Computed values

At the TASK level, N_O near the a-Al2O3/a-InGa3Zn2O8 interface (at a depth of 5.2 Å in amorphous Al2O3 from interface 1, 4-fold coordinated by Al) (remark: one site in one model; includes a wider rearrangement of the stack; not converged with the cell's size; the same calculation in HSE06 missed its lab check) shows an effective correlation energy U (charge +4) of -1.08 eV, an effective correlation energy U (charge +3) of 0.99 eV, an effective correlation energy U (charge +2) of -0.30 eV and an effective correlation energy U (charge +1) of -0.17 eV.

At the rev-vdW-DF2 level, inward diffusion of F at the Si-terminated tetragonal MoSi2(112) surface (the most weakly bound atom of an adsorbed layer of 9.7 F atoms/nm² (8 per cell), with the others left on the surface, from its most stable site on the surface to that up to 2.15 Å deep) (remark: not checked against measurements; a whole plane shifted sideways, so it may depend on the slab's size; a lower route may have been missed) shows an overall barrier (without zero-point energy) of 5.71 eV.

At the r²SCAN ΔSCF on r²SCAN+rVV10 geometries level, a surface Zn atom (bonded to 4 O; 1.3 Å below the adsorbate-free surface's top heavy atom; one of 4 alike) beside intact adsorbed C2H4 on hydroxylated (0001) surface of wurtzite ZnO with 5.6 bridging OH groups per nm² (coverage 0.92 × 10¹⁴ cm⁻²) (remark: the slab has an unscreened polarization field; the slab's own field lowers the top's lines by roughly 0.2 eV against the substrate's; its calibration, in a metal, may not carry over; a bond of the surface opens) shows a core-level Zn 2p3/2 binding energy (from the vacuum level of the adsorbate-free surface, calibrated to one measured line) of 1024.48 eV.

At the optB88-vdW on rev-vdW-DF2 geometries level, an ordered monolayer of the phosphonic acid C8H19O3P (R-PO(OH)2 → RPO3H* + ½ H2, R = octyl) on bare Rh(111) (4.02 molecules per nm², 1 per cell) (remark: not checked against measurements; noisy by about 0.05 eV) shows a work function of the uncoated surface of 5.47 eV.

At the LAK on r²SCAN geometries level, a Zn atom (bonded to 4 O at 1.96 to 2.04 Å) (the higher in coupling of 2 such) in In-Zn-O in the amorphous phase (In:Zn at. ratio 1:2) (quenched, defect-free, sample ID 4) (remark: such values missed their lab check; a learned potential made the glass) shows a quadrupole coupling C_Q of ⁶⁷Zn of 18.3 MHz.

At the r²SCAN-D4/SMD//B3LYP-D4 level, the aqueous cleavage of the Ti-O bond of Ti(OH)3-OTi(OH)3 (a cluster model of TiO2) by HF with H3O⁺ (3 further explicit waters, etchant at 1 mol/L, its parts already together, a path on which the metal first binds the new group) (remark: this method missed its lab check; no saddle was found, so a constrained structure stands in for it; includes the metal's uptake of water; the metal may hold too few waters; forms with a further bridge, which can be much lower, were left out) shows a Gibbs energy of the second transition state relative to the separated reactants (Ti-O breaks, 25 °C) of -12.1 kJ/mol.

At the DFT (r2SCAN) level, orthorhombic Mo2C (Pbcn) (ζ-Fe2N-type, a shortest and b longest, slip plane (010), shear direction [100], other stresses zero) shows a lowest phonon frequency (of the zone-centre optical modes, negative if imaginary, at 14% shear strain) of 2.33 THz.

At the RPBE//rev-vdW-DF2 level, TaF5* ⟶ TaF4* + F* on a 15.7 nm⁻² F-precovered, Si-terminated TaSi2(10-12) surface (A = 1.53 nm²) (remark: the layer has a lower arrangement that the search missed; the surface itself rearranges; counts from the reactant's rearranged layer; the search may have missed a lower arrangement of the layer; may include a further rebuilding of the surface; any barrier to entering the layer is left out) shows an energy of the transition state relative to the gas-phase reactant of 1.06 eV.